Calculated properties

crystal	space group	case	functional	remark	result
BiNbO₄	C2/c	(111) surface plane, O-terminated, with O and BiO₂ beneath, from the bulk band edges	r2SCAN meta-GGA	-	CBM depth below vacuum 4.94 eV
CdSnAsP	I2₁2₁2₁	P_As center, in the growth that favours it most	r2SCAN+rVV10 with HSE06 band edges	-	defect formation energy at the valence band maximum (q = 0) 0.01 eV
ZnSiAsP	I2₁2₁2₁	Nb_Si center, in the growth that favours it most	r2SCAN with HSE06 band edges	-	formation energy with the Fermi level at midgap 2.21 eV
Cu₂ZnSiSe₂S₂	C2	N_S center	r2SCAN with HSE06 band edges	further charges may be stable	(0/−) level relative to the valence band maximum 0.59 eV; (0/−) level's depth below the conduction band minimum 1.47 eV
SrIrIn₆	Pmma	(100) surface plane, In-terminated, with SrIrIn₂ beneath	r2SCAN meta-GGA	-	E_vac − E_F 3.67 eV
Ag₂GaAlSe₄	I4̄	V_Ag center, site 2c at 0 0.5 0.25	r2SCAN+rVV10 with HSE06 band edges	-	(0/−) level relative to the valence band maximum 0.08 eV; (0/−) level's depth below the conduction band minimum 1.80 eV
TiSe₃	P2₁/m	(100) surface plane, Se-terminated, with Se and Ti beneath, from the bulk band edges	HSE06 hybrid DFT	-	CBM depth below vacuum 4.40 eV
Hf₃ZrO₈	I4̄2m	V_Zr center	r2SCAN with HSE06 band edges	-	number of unpaired electrons (q = +4) 0.00; number of unpaired electrons (q = +3) 1; number of unpaired electrons (q = +2) 0.00; number of unpaired electrons (q = +1) 1; number of unpaired electrons (q = -4) 0.00